First-principles data

With DFT-HSE06, we obtain for Au_i in corundum (aluminium oxide) (charge 0, spin 1/2, about C1 symmetry, nucleus: Al with 5 O at 1.79 to 1.95 Å, 2.28 Å from the atom with the most spin) (remark: this charge is never the stable one; the isotropic part lacks core polarization) a ²⁷Al principal hyperfine constant Aii (smallest in magnitude) of 129 MHz, an intermediate-magnitude principal component of A(²⁷Al) of 129 MHz and a largest-magnitude principal value of the ²⁷Al hyperfine tensor of 154 MHz.
Calculations on Zr on Al's site next to Zr on Al's site in wurtzite AlN [P63mc] (charge -1, spin 1/2, about Cs symmetry, nucleus: Al with 4 N at 1.87 to 1.89 Å, 2.82 Å from the atom with the most spin, mean of 2 alike) with DFT-HSE06 (remark: the isotropic part lacks core polarization) yield a ²⁷Al principal hyperfine constant Aii (smallest in magnitude) of -0.60 MHz, an intermediate-magnitude principal component of A(²⁷Al) of -1.21 MHz and a largest-magnitude principal value of the ²⁷Al hyperfine tensor of 4.82 MHz.